Compound	System	Functional	Remark	log10(A / s⁻¹) for the reaction from the adsorbed state at 400 °C	Base-10 logarithm of the unimolecular rate constant from the adsorbed state in s⁻¹ at 400 °C
amorphous Al2O3 with 7.2 OH per nm²	reaction WF6 → WF5* + F* at a full inhibitor layer of acetic acid (bound by AcOH + OH* → C2H3O2* + H2O; 5.4 per nm²), less one molecule per cell,, 1.11 nm² cell, gas at 10 Pa	transition-state theory on r²SCAN+rVV10	not checked against measurements; a higher saddle may lie on the way; a surface atom is drawn up, over an unknown barrier; from a constrained structure, not a true saddle; one patch of a glass that a learned potential made; the reference layer relaxed to a lower form; the slab has a lower form; the top may be a constrained point on the way into the layer; with estimated vibrations	11.0	-7.4